Mg2Cu2Al3 (C2/m)
functional: r²SCAN
mean Bader charge on magnesium atoms: 1.56 e
mean Bader charge on copper atoms: -2.52 e
mean Bader charge on aluminum atoms: 0.64 e